According to r²SCAN+rVV10, Cs2AuF (space group Pmmm) has a magnetic moment of 0.00 μB/atom.
According to HSE06+D3, Li2ThP2 (space group P-3m1) has a magnetic moment of 0.00 μB/atom.